Calculated properties

With rev-vdW-DF2//r2SCAN+rVV10, we obtain for the etch step (*O)3Si(OH) + H2O(g) → (*O)2Si(OH)2 + *OH (H2O breaking the Si-O back bond) on amorphous SiO2 with 4.1 OH per nm² (at a site where one Si atom starts bonded to O at 1.59, O at 1.61, O at 1.64, O at 1.65 Å, 1.45 nm² cell) (remark: not checked against measurements; one patch of a glass that a learned potential made; one site of one small amorphous model; the surface is metastable, as it has a lower form) a pre-reaction adsorption energy, negative for a bound state of -0.72 eV, a ΔE$_{rxn}$ (separated reactants → product) of -1.08 eV and an energy of reaction at the most stable site found, referenced to the separated reactants of -1.22 eV. With r2SCAN, we obtain for an ordered alloy with Sn on 1 of 8 Si sites in Si (Fd-3m) (neutral Si7Sn cell of symmetry P-43m, in tension along [111], other stresses relaxed) a volume change at 1% tensile strain of 0.6 %, a volume change at 2.5% tensile strain of 1.7 %, a volume change at 5% tensile strain of 3.4 %, a volume change at 7.5% tensile strain of 5.2 %, a volume change at 10% tensile strain of 7.1 % and a volume change at 12.5% tensile strain of 9.1 %. With r2SCAN+rVV10, we obtain for the reaction Hf(MeCp)2Me(OMe) → C14H19HfO* + H* (by C-H scission; Hf(MeCp)2Me(OMe) = methoxo(methyl)bis(methylcyclopentadienyl)hafnium) at a full inhibitor layer of acetylacetone (enol) (bound by Hacac → C5H7O2* + ½ H2; 2.5 per nm²) on bare Ru(0001) surface (surface cell area 1.57 nm²) a Bader net atomic charge of the reacting Ru at the saddle point of 0.09 e, a Bader net atomic charge of the reacting C at the saddle point of 0.40 e and a Bader net atomic charge of the reacting H at the saddle point of -0.10 e. With RPBE//r2SCAN+rVV10, we obtain for the reaction Cl* + H* → HCl(g) (recombinative desorption) at neighbouring atoms of two dimers in one row (Si-Cl and Si-H) on H-covered silicon (001) surface with 2×1 periodicity, apart from the reaction site, containing one Ge atom in the nearest like top-layer site not bonded to the reaction site (2.36 nm² supercell) (remark: r2SCAN+rVV10 missed its lab check on barriers; a lower path may exist; the saddle may be that of another motion) a barrier height of 2.86 eV, a backward barrier from the adsorbed products of 0.03 eV and an energetic span δE, max(E$_j$ − E$_i$) with state j after state i, desorption included of 2.86 eV. With r2SCAN, we obtain for a vacant O site with 2 additional H near the a-SiO$_2$/a-InGaZnO$_4$ interface (model #2) (at a depth of 0.5 Å in amorphous InGaZnO$_4$ from interface 1) (remark: one site in one model; the passivant doesn't stay bonded at the defect; this method missed its lab check) an O-H bond length, charge state +4 of 0.987 Å, an oxygen–hydrogen harmonic stretching wavenumber, charge state +4 of 3292 1/cm, an O-H stretching-mode wavenumber including anharmonicity, charge state +4 of 2977 1/cm, a harmonic O-D bond-stretching wavenumber, charge state q = +4 of 2396 1/cm and an anharmonic ν(O-D), q = +4 of 2231 1/cm. With r2SCAN+rVV10//rev-vdW-DF2, we obtain for the reaction MoH(Cp)* → MoH* + (Cp)* on Si-terminated tetragonal MoSi2(112) (remark: this method puts whole depositions too far uphill; the surface itself rearranges) a reaction energy relative to isolated adsorbed species, without coadsorbate interactions of 1.61 eV. With HSE06, we obtain for Ar at an interstitial site in hafnium oxide (HfO$_2$) (Pca2$_1$) (atoms exchanged with reservoirs of the pure elements) (remark: a lower state may be missing; not checked against measurements) a formation energy ΔE$_f$ with the Fermi level at the center of the bandgap of 7.67 eV, a defect charge state q (E$_F$ at midgap) of 0.00 e, a defect formation energy of the +4 charge state for E$_F$ at the valence band edge of 3.18 eV, a defect formation energy of the 0 charge state for E$_F$ at the valence band edge of 7.67 eV and a defect formation energy of the -2 charge state for E$_F$ at the valence band edge of 17.82 eV. Calculations on the H-vacancy pair ($\mathrm{H_{i}}$–$\mathrm{V_{O}}$) in IGZO (InGaZnO$_4$) (P2/m) (cations ordered, O site, first shell of 1 Ga + 3 In with mean distance 2.15 Å, m$_{tot}$ = 0 μB at q = +3 and 1 μB at q = +2, metastable (not lowest-energy) state at q = +2) with r2SCAN (remark: one charge is never the lowest (negative U); the pair isn't bound at some charges; such barriers missed their lab check, and real ones can be far lower) yield a ΔE$_b$ for hole capture, q = +2 (classical, from potential energy curves along the configuration coordinate) of 0.16 eV. Calculations on the removal of one surface atom as MoCl4(g) on Mo(110) + 10.7 Cl/nm² (adsorbed on the bare surface) (0.84 nm² supercell) with RPBE//r2SCAN+rVV10 (remark: not checked against measurements; an upper bound) yield an energy of removal at the most favourable site found, using surface ligands where any are needed of 1.63 eV. Calculations on interstitial As in zinc-blende GaP (F-43m) with HSE06 yield a closest arsenic–phosphorus distance, charge state 0 of 2.30 Å and a closest arsenic–gallium distance, charge state -1 of 2.29 Å. Calculations on an O atom (bonded to 2 Ga and 2 Zn; 2.86 Å from the defect) at an O vacancy holding one H (charge +1; as H on metal; the missing O was bonded to 1 In, 1 Ga and 1 Zn; nearest metals Ga at 2.0 Å, Zn at 2.3 Å, In at 2.7 Å, Zn at 3.3 Å and Zn at 3.5 Å) in amorphous In-Ga-Zn oxide (In:Ga:Zn = 1:3:6) with LAK on r2SCAN geometries (remark: such values missed their lab check; a learned potential made the glass; includes a lasting rearrangement of the glass) yield a nuclear quadrupole coupling constant C_Q of ¹⁷O of -1.77 MHz. With B2GP-PLYP-D3(BJ)//ωB97X-D3(BJ), we obtain for gaseous AcOEt (name: ethyl acetate) an IE_v of 10.39 eV and an adiabatic ionisation energy of 9.97 eV. Calculations on N on Ge's site in diamond-cubic Ge (Fd-3m) (at the measured lattice, charge 0, spin 1/2, about C3v symmetry, nucleus: Ge with 4 Ge at 2.45 to 2.46 Å, 8.26 Å from the atom with the most spin, mean of 6 alike) with DD-PBE0 on HSE06 geometries (remark: probably depends on the cell's size; sensitive to the k-mesh; rough, as it's sensitive to the k-mesh; the isotropic part lacks core polarization) yield an a$_{iso}$(⁷³Ge) of -9.11 MHz and a ⁷³Ge anisotropic hf coupling A$_{aniso}$ (A∥ = A$_{iso}$ + 2A_aniso) of -0.20 MHz. With transition-state theory on HSE06-D3(BJ)//r2SCAN+rVV10, we obtain for the reaction [C6H6N]* + MoO2Cl2 → Cl* + [C6H6N]MoO2Cl at a full inhibitor layer of aniline (bound by aniline + OH* → C6H6N* + H2O; 4.5 per nm²) on amorphous Al$_2$O$_3$ surface with an OH density of 7.2 nm⁻² (A = 1.11 nm², P = 10 Pa) (remark: not checked against measurements; from a constrained structure, not a true saddle; one patch of a glass that a learned potential made; the constraint may raise the top; the slab has a lower form; with estimated vibrations) an Arrhenius activation energy of the reaction from the adsorbed state at 400 °C of 1.45 eV, a log k (base 10, k in s⁻¹) for the surface reaction from the adsorbed state at 400 °C of 1.5 and a log10 of the fraction of impinging molecules that react at 400 °C of -13.2. With a collision-limit estimate on r2SCAN-D4//PBE0-D3(BJ), we obtain for the gas-phase reaction [Mg(tBu)2]2 → 2 Mg(tBu)2 (remark: not checked against measurements) a maximum possible log10 k∞ at 200 °C, k∞ in s⁻¹ of 5.8, a maximum possible log10 k∞ at 300 °C, k∞ in s⁻¹ of 8.3 and a maximum possible log10 k∞ at 400 °C, k∞ in s⁻¹ of 10.0. Calculations on an isolated neutral C–Pd atom pair (pair energy minus the sum of the isolated-atom energies, lowest state found) with scalar-relativistic MP2 (remark: not checked against measurements) yield a pair potential V(r) at r = 1 Å of 28.81 eV, a pair potential V(r) at r = 1.1 Å of 14.40 eV, a pair potential V(r) at r = 1.2 Å of 5.800 eV, a pair potential V(r) at r = 1.3 Å of 0.596 eV, a pair potential V(r) at r = 1.4 Å of -2.436 eV and a pair potential V(r) at r = 1.5 Å of -3.919 eV.